First-principles data

Q: What does DFT (PBEsol) give for monoclinic Ga<sub>2</sub>Se<sub>3</sub> (+0.8% isotropic strain within the (001) plane)?
A: The computed E<sub>g</sub> (direct) is 1.062 eV.
Measurements on unstrained Ga2Se3 (β, Cc) find a band gap of 1.98 eV (300 K, electrical).

Task: estimate the RS-DDH result for cristobalite-type PNO [I2<sub>1</sub>2<sub>1</sub>2<sub>1</sub>] (+1.6% strain along the [100] axis, no transverse cell relaxation).
Answer: computed E<sub>g</sub> (direct) 8.672 eV

Q: What does B1WC give for BiHgOS [C2]?
A: The computed E<sub>g</sub> (direct) is 2.666 eV.

Q: What does HSE06 hybrid DFT give for ordered Si<sub>0.5</sub>Ge<sub>0.5</sub> [R-3m]?
A: The computed E<sub>g</sub> (direct) is 1.297 eV.

Task: estimate the HSE06 hybrid DFT result for rhombohedral Ca3SiO5 [R3m] (-0.5% uniaxial strain along [0001]).
Answer: computed E<sub>g</sub> (direct) 4.804 eV

Task: estimate the HSE06 hybrid DFT result for ZnO (zinc oxide) [R3m].
Answer: computed E<sub>g</sub> (direct) 2.447 eV
In the lab, ZnO (P63mc) shows a band gap of 3.2 eV (300 K).

Q: What does HSE06 hybrid DFT give for ordered Zn<sub>0.2</sub>Cd<sub>0.8</sub>S<sub>0.4</sub>Te<sub>0.6</sub> [R3m]?
A: The computed E<sub>g</sub> (direct) is 0.939 eV.

Task: estimate the HISS+SOC result for ordered In<sub>0.6</sub>Al<sub>0.4</sub>As<sub>0.4</sub>P<sub>0.6</sub> [Imm2].
Answer: computed E<sub>g</sub> (direct) 1.903 eV